Computed values

Task: estimate the r²SCAN result for an O_3≡Si• defect near the SiO<sub>2</sub>/Si(001) interface (model 4) (d<sub>int</sub> = 3.8 Å (in a-SiO<sub>2</sub>, from interface #1)) (remark: one site in one model; one charge is only metastable; the same calculation in HSE06 missed its lab check).
Answer: transition level above valence band of Si (+1/0) 0.85 eV